DFT results

We ran PBE on Y2O3 (space group R-3c) (-1.5% biaxial strain in the (0001) plane) (remark: doubtful) and found that its direction-averaged hole mass m_h (harmonic mean) is 1.945 mₑ.